DFT results

Within HSE, interstitial H near the interface of amorphous SiO2 on amorphous InGaZnO4 (1.9 Å into the amorphous InGaZnO4 from interface 2, bonded to 1 O at charge +1, bonded to 1 Zn at charge -1) (remark: one site in one model; one charge is only metastable; the H stays a proton, with its electrons on the stack's own atoms; this method missed its lab check; includes rebonding) is found to have a vertical charge transition level above the VBM of amorphous InGaZnO4 (charge 0 → +1) of 2.10 eV, an E(q = +1, geometry of q = 0) − E(q = +1, relaxed geometry) of 2.00 eV and a configuration-coordinate difference ΔQ between the +1 and 0 charge states of 13.0 amu^½ Å.